{"compound": "LiNb2O4 (lithium niobium oxide)", "space_group": "Fd-3m", "method": "WC", "electronic density of states near the Fermi level (within about 0.4 eV) [states/eV per atom]": 0.415}
{"compound": "Nb3WO8 (niobium tungsten oxide)", "space_group": "Cmmm", "system": "-1% biaxial strain parallel to (010)", "method": "DFT (PBEsol)", "electronic density of states near the Fermi level (within about 0.4 eV) [states/eV per atom]": 0.434, "elastic strain energy [meV atom⁻¹]": 5.318, "mean biaxial stress (tension positive) [GPa]": -6.931}
{"compound": "TaCo6Ge6 (tantalum cobalt germanide)", "space_group": "P6/mmm", "method": "DFT (r2SCAN)", "electronic density of states near the Fermi level (within about 0.4 eV) [states/eV per atom]": 0.586}
{"compound": "FeCoB (iron cobalt boride)", "space_group": "Amm2", "system": "+3% [100] uniaxial strain", "method": "LAK", "electronic density of states near the Fermi level (within about 0.4 eV) [states/eV per atom]": 0.554, "spin polarization P close to the Fermi level [%]": -47.58, "maximum site-projected spin moment [μB]": 2.981}
{"compound": "Ti3Ta5C4 (titanium tantalum carbide)", "space_group": "P3m1", "system": "-3% biaxial strain parallel to (0001)", "method": "DFT (r2SCAN)", "electronic density of states near the Fermi level (within about 0.4 eV) [states/eV per atom]": 0.570, "elastic strain energy [meV atom⁻¹]": 40.22, "mean biaxial stress (tension positive) [GPa]": -16.78}
{"compound": "Ta3CN2", "space_group": "Pmm2", "system": "-2.4% [100] uniaxial strain", "method": "SCAN", "electronic density of states near the Fermi level (within about 0.4 eV) [states/eV per atom]": 0.223, "elastic strain energy [meV atom⁻¹]": 14.56, "σ (uniaxial, tension positive) [GPa]": -16.56}
{"compound": "TaMo3S8 (tantalum molybdenum sulfide)", "space_group": "P-6m2", "system": "+4.5% [0001] uniaxial strain", "method": "DFT-LDA", "electronic density of states near the Fermi level (within about 0.4 eV) [states/eV per atom]": 0.174}
{"compound": "Mo3ReS6Se2", "space_group": "Cm", "system": "-1.5% biaxial strain in the (100) plane", "method": "GFN1-xTB (tight binding)", "electronic density of states near the Fermi level (within about 0.4 eV) [states/eV per atom]": 0.243}
{"compound": "PbHf3Se8 (lead hafnium selenide)", "space_group": "Cmmm", "system": "-0.75% [010] uniaxial strain", "method": "DFT (PBEsol)", "electronic density of states near the Fermi level (within about 0.4 eV) [states/eV per atom]": 0.426, "elastic strain energy [meV atom⁻¹]": 0.505, "σ (uniaxial, tension positive) [GPa]": -0.752}
{"compound": "Ti3Ta2VN6 (titanium tantalum vanadium nitride)", "space_group": "Amm2", "method": "DFT-LDA", "electronic density of states near the Fermi level (within about 0.4 eV) [states/eV per atom]": 0.454}
{"compound": "Ti2NbMoS8 (titanium niobium molybdenum sulfide)", "space_group": "P3m1", "method": "DFT (r2SCAN)", "electronic density of states near the Fermi level (within about 0.4 eV) [states/eV per atom]": 0.331}
{"compound": "Ta3Si (tantalum silicide)", "space_group": "P4_2/n", "system": "-0.8% [001] uniaxial strain", "method": "DFT (r2SCAN)", "electronic density of states near the Fermi level (within about 0.4 eV) [states/eV per atom]": 0.549, "elastic strain energy [meV atom⁻¹]": 0.939, "σ (uniaxial, tension positive) [GPa]": -2.103}